DFT results

* the reaction NH3* → NH2* + H* on Mo(321) precovered with 1.2 PhEt per nm², 1.67 nm² cell, PhEt: ethylbenzene: r2SCAN+rVV10//rev-vdW-DF2 (remark: the same calculation in rev-vdW-DF2 missed its lab check on clean surfaces' barriers; the clean surface's cell may differ in width) change in apparent activation energy relative to the clean surface, both measured from the gas phase 0.10 eV
* bond cleavage in HCOOH* to yield COOH* and H* on Rh(111) with an acetylacetonate adlayer of 1.3 ligands nm⁻², 1.57 nm² cell, acac: acetylacetonate: RPBE//rev-vdW-DF2 (remark: the clean surface's value is doubtful; the clean surface's cell may differ in width) change in apparent activation energy relative to the clean surface, both measured from the gas phase 0.21 eV
* the reaction Ru(C6H6)(tmm)* + O* → Ru(CH2C(CH)CH2)(C6H6)* + OH* on Ru(0001) precovered with 10.1 O per nm², 1.59 nm² cell, tmm: trimethylenemethane: r2SCAN+rVV10//rev-vdW-DF2 (remark: the same calculation in rev-vdW-DF2 missed its lab check on clean surfaces' barriers; the clean surface's cell may differ in width) change in apparent activation energy relative to the clean surface, both measured from the gas phase 1.02 eV
* reaction Ir(C2H4)2(Cp)* → Ir(C2H4)(Cp)* + C2H4* on Ir(111) precovered with 5.0 O per nm², 1.61 nm² cell: rev-vdW-DF2 (remark: this method missed its lab check on clean surfaces' barriers; the clean surface's value is doubtful) change in apparent activation energy relative to the clean surface, both measured from the gas phase 0.15 eV